DFT results

crystal & space group & case & theory & result \\
\hline
Ti2RhGa3 & P6_3/mmc & silicon on the gallium site (11-fold site), 1 in every 18 substituted & HISS & density of states N(E) averaged over approximately EF ± 0.4 eV 0.351 states/eV per atom \\
Sr2AuAl7 & P4mm & neutral interstitial strontium, 40-atom supercell & HSE12s & density of states N(E) averaged over approximately EF ± 0.4 eV 0.257 states/eV per atom \\
HfTi3Mn2 & P4/mmm & - & HISS & density of states N(E) averaged over approximately EF ± 0.4 eV 0.574 states/eV per atom \\
BaMg2Si2 & I4/mmm & Li substituting for Mg, 1 in 10 & DFT (PBEsol) & density of states N(E) averaged over approximately EF ± 0.4 eV 0.299 states/eV per atom \\
Hf3MnIr2 & P4/mmm & neutral vacancy on the manganese sublattice, 24-atom supercell & TM & density of states N(E) averaged over approximately EF ± 0.4 eV 0.517 states/eV per atom \\
Nb2MnFe2Al & Cmcm & - & MS1 & density of states N(E) averaged over approximately EF ± 0.4 eV 0.725 states/eV per atom; spin polarisation near the Fermi level 17.04 %; maximum local spin moment 2.146 μB \\
TaRuCo2 & I4/mmm & neutral vacancy on the ruthenium sublattice, 32-atom supercell & vdW-DF-cx & density of states N(E) averaged over approximately EF ± 0.4 eV 1.188 states/eV per atom \\
Rh5Pt7 & C2/m & aluminum on the platinum site (next to 6 Pt and 6 Rh), 1 in every 21 substituted & HSE06 hybrid DFT & density of states N(E) averaged over approximately EF ± 0.4 eV 0.983 states/eV per atom \\
HfTi3Mo4C8 & P-1 & - & DFT (PBEsol) & density of states N(E) averaged over approximately EF ± 0.4 eV 0.329 states/eV per atom \\
Ba5V5O14 & P-3m1 & rhodium on the vanadium site (site 1 of 3), 1 in every 5 substituted & MS-B86bl & density of states N(E) averaged over approximately EF ± 0.4 eV 0.221 states/eV per atom; spin polarisation near the Fermi level 95.08 %; total spin moment per cell 5.001 μB; maximum local spin moment 1.917 μB \\
TiMo2VS8 & P3m1 & Se substituting for S (site 2 of 8), 1 in 24 & HSE06+D3(BJ) & density of states N(E) averaged over approximately EF ± 0.4 eV 0.093 states/eV per atom; spin polarisation near the Fermi level -8.99 %; total spin moment per cell 2.975 μB; maximum local spin moment 1.060 μB \\
Sc4GeSe3 & I4/mmm & neutral Ge vacancy, 32-atom cell & N12 & density of states N(E) averaged over approximately EF ± 0.4 eV 0.545 states/eV per atom \\